| formula | symmetry | system | theory | remark | result |
|---|---|---|---|---|---|
| BiCoTlCl6 | P312, No. 149 | - | DFT (PBEsol) | - | polycrystalline shear modulus in the Voigt-Reuss-Hill approximation 7.04 GPa; VRH Young's modulus 18.90 GPa; elastic stiffness constant C11 38.68 GPa; elastic stiffness constant C12 23.34 GPa; elastic stiffness constant C13 14.74 GPa; elastic stiffness constant C33 17.97 GPa |
| In2AsSb | Pm | - | HSE06 hybrid DFT | - | calculated E_gap (HOMO-LUMO) 0.053 eV |
| CuNi8Co4(100) | C2/m, No. 12 | 11.6 Å thick film | r2SCAN meta-GGA | - | surface energy γ 2.65 J/m^2 |
| AlZn5Ag2 | I4/mmm, No. 139 | V_{Ag}^{×} center, 32-atom cell, μi = μi(pure element) | PET-OMAD-S (machine-learned potential) | - | E_f 0.62 eV |
| Ca2MnSbO6 | P21/m | Pt substituting for Mn, 1 in 4 | optPBE-vdW | not the ground state; doubtful: it includes the strain energy of another functional's geometry | substitution energy 4.11 eV |
| TaWGe | P-62m | (10-10) surface, 12.2 Å film | DFT (PBEsol) | - | density of electronic states g(E) within roughly 0.2 eV on either side of the Fermi level 0.548 states/eV per atom |
| Sn2Sr | P-3m1, No. 164 | Bi_{Sn} center, 1 out of 18 | HSE06 hybrid DFT | - | substitution energy 0.57 eV |
| Y8C3N | R-3m | Hf substituting for Y (next to 2 C and 1 N), 3.12% Hf | HSE06 hybrid DFT | - | density of electronic states g(E) within roughly 0.4 eV on either side of the Fermi level 0.496 states/eV per atom |